First-principles data

formula; symmetry; system; theory; remark; result
pristine monoclinic HfO₂(001); -; O atom (bonded to C and Si, and to Hf of the surface) of intact adsorbed Si(OEt)4, 0.95 nm⁻² coverage; PBEsol ΔSCF on r2SCAN+rVV10 geometries; "not checked against measurements; the surface is metastable, as it has a lower form; partly dissociated, with a bond stretched by over 18%; at best metastable, as a reacted form is lower"; ΔE_B(O 1s) relative to O bound to C and Si in gaseous Si(OC₂H₅)₄ 0.39 eV
sapphire (Al₂O₃); -; complex formed by a La atom occupying an Al lattice site and a Zn atom occupying an Al lattice site, charge -1, atom: Al with 6 O at 1.84 to 1.98 Å, 2.8 Å from the defect; r2SCAN; -; "ground-state Bader charge of Al 2.52 e; shift in the QTAIM atomic charge of Al from its value in the defect-free crystal 0.00 e"
V_O defect in the vicinity of the interface between Al₂O₃ and the As-terminated (001) surface of GaAs; -; 2.5 Å into the amorphous Al2O3 from interface 1, the upper As-terminated (001) face of GaAs against Al2O3, total charge +1, reaction: H in the O vacancy → the vacancy + H on a nearby anion; HISS + transition-state theory with a kT/h prefactor; "one path at one site in one model; not checked against measurements"; "lg(k_f/s⁻¹), ZPE-corrected, at 125 °C -15.6; lg(k_f/s⁻¹), ZPE-corrected, at 400 °C -3.7"
surface reaction IrCl(CO)₃_ads → IrCl(CO)₂_ads + CO_ads on Ir(111) with a B precoverage of 21.3 × 10¹⁴ atoms/cm²; -; cell cross-section 1.03 nm^2; RPBE//rev-vdW-DF2; "the barrier may be too high, as the path starts above the reactants' lowest state; the search may have missed a lower arrangement of the layer"; "apparent activation barrier, referenced to the gas-phase reactant -0.12 eV; transition-state energy relative to that on the clean surface, both referenced to the gas phase 1.41 eV"
interstitial-type O defect near the boundary of non-crystalline HfO₂ on non-crystalline In₃GaZn₂O₈; -; charge-dependent bonding (+2: 3 Hf + 1 O, -2: 3 Hf), 5.1 Å within a-HfO₂ from interface 1; TASK; "one site in one model; one charge is only metastable; the defect moves or rebonds away from this site; the same calculation in HSE06 missed its lab check"; +2/0 CTL referenced to the VBM of amorphous In₃GaZn₂O₈ -1.33 eV
fluorine substituting for oxygen in amorphous indium gallium zinc oxide (In:Ga:Zn = 2:1:2); -; O site, originally CN = 4 with r(Zn–O) = 2.00, 2.10 Å and r(In–O) = 2.15, 2.18 Å; DD-PBE0; "a learned potential made the glass; not checked against measurements; one site in one model; includes a lasting rearrangement of the glass"; charge-state transition level (+1/-1) under the CBM -1.11 eV
rutile SnO₂(110), clean surface; -; reaction Hf(NMe2)4 → Hf(NMe2)3* + NMe2* (dissociative adsorption), periodic surface cell, 1.29 nm²; RPBE//r2SCAN+rVV10; "r2SCAN+rVV10 missed its lab check on barriers; a higher saddle may lie on the way; an electron probably moves on adsorption; charge probably enters the slab's conduction band, so it's sensitive to the k-mesh and method; its electronic state is in doubt; sensitive to the slab's thickness; the saddle covers only a later part of the step; the surface has already gained unpaired spins"; energy barrier measured from the adsorbed state 0.07 eV
zinc-blende InP; F-43m; Cu on In's site, net spin 1 μB at charge -1 and 0 μB at charge -2; DD-r2SCAN; "from an extrapolated curve; such barriers missed their lab check, and real ones can be far lower"; height of the crossing point above the initial-state minimum in the configuration coordinate diagram, hole capture at q = -2 0.97 eV